Simulation summary

formula	symmetry	system	theory	remark	result
trigonal TaVN	P3m1	neutral Vac<sub>V</sub>, 27-atom cell, from the pure elements	hybrid DFT (HSE06)	doubtful: it includes the strain energy of another functional's geometry	formation energy 2.7 eV
monoclinic Nb<sub>6</sub>C<sub>5</sub>	-	Pb<sub>Nb</sub> (site 2 of 2), 1 in 18	DFT (r2SCAN)	-	substitution energy 6.9 eV
tetragonal TiTaW<sub>6</sub>	P4/mmm	Bi<sub>Ta</sub>, 1 in 4	HISS	-	density of states within about 0.4 eV of the Fermi level 0.422 states/eV per atom
tetragonal AgIn<sub>5</sub>	P4/mmm	-	r²SCAN+rVV10	-	volume 24 Å³ per atom
MnAu12Ag3	P4/mmm	neutral Au vacancy (site 2 of 5), 32-atom cell	DFT (r2SCAN)	-	spin polarisation near the Fermi level -6.78 %; net spin moment of the cell 9.292 μB; largest spin moment on one atom 4.476 μB
rhombohedral V<sub>2</sub>Mn<sub>3</sub>Ru<sub>3</sub>	R3m	neutral Vac<sub>Mn</sub> (next to 3 Mn, 5 Ru and 6 V), 32-atom cell, from the pure elements	DFT-PBEsol	doubtful	formation energy 1.8 eV
tetragonal Hf<sub>3</sub>Se<sub>2</sub>	I4/mmm	-	optB86b-vdW	-	density of states within about 0.2 eV of the Fermi level 0.324 states/eV per atom
Ti3ZnCN	P-3m1	-	DFT (r2SCAN)	-	density of states within about 0.4 eV of the Fermi level 0.437 states/eV per atom
tetragonal TiNbPdZn	P4mm	(110) surface, 5.9 Å film	MVS	-	density of states within about 0.2 eV of the Fermi level 0.819 states/eV per atom
rhombohedral YHfN<sub>2</sub>	R-3m	(11-20) surface, 9.8 Å film	DFT (r2SCAN)	doubtful	density of states within about 0.2 eV of the Fermi level 0.374 states/eV per atom
tetragonal K<sub>3</sub>PtH<sub>5</sub>	P4/mbm	Fe<sub>Pt</sub>, 1 in 4	MACE-MPA-0 (machine-learned potential)	-	substitution energy 3.1 eV
TaRh	-	film with its surfaces parallel to the (001) planes, about 11 Å thick ({0001} on the underlying hexagonal axes), with Co for the outermost Rh	hybrid DFT (HSE06)	-	calculated band gap 0.0 eV
orthorhombic Mg<sub>14</sub>GaSn	Amm2	neutral Ga<sub>Mg</sub> (site 2 of 7), 32-atom cell	EV93	-	density of states within about 0.4 eV of the Fermi level 0.398 states/eV per atom
tetragonal CaB<sub>2</sub>C<sub>2</sub>	I4/mcm	-	DFT (r2SCAN)	-	bulk modulus 142 GPa
orthorhombic Ga<sub>3</sub>NAs<sub>2</sub>	C222<sub>1</sub>	neutral V<sub>N</sub>, 24-atom cell, from the pure elements	DFT (r2SCAN)	-	formation energy 2.4 eV
trigonal Na<sub>6</sub>OTe<sub>2</sub>	P-3m1	neutral V<sub>Na</sub>, 27-atom cell	hybrid DFT (HSE06)	-	calculated widest gap near the Fermi level 2.159 eV; calculated gap between filled and empty levels 0.079 eV; net spin moment of the cell 1 μB; largest spin moment on one atom 0.387 μB